Simulation summary

Ge2ZrTiO6 (Amm2)
functional: MACE-MPA-0 (machine-learned potential)
remark: without LO-TO splitting
top zone-centre optical mode: 654 cm^-1

Al5InN6 (P2/m)
functional: WC
average volume per atom: 9.1 Å³/atom

Ge4 S1 Se3 (Pmm2), under 6 GPa
functional: rev-vdW-DF2
average volume per atom: 19.7 Å³/atom

westerveldite (FeAs), biaxial ε∥ = +0.75%, (100) plane
functional: LAK
remark: doubtful
density of states within about 0.2 eV of the Fermi energy: 0.078 states/eV per atom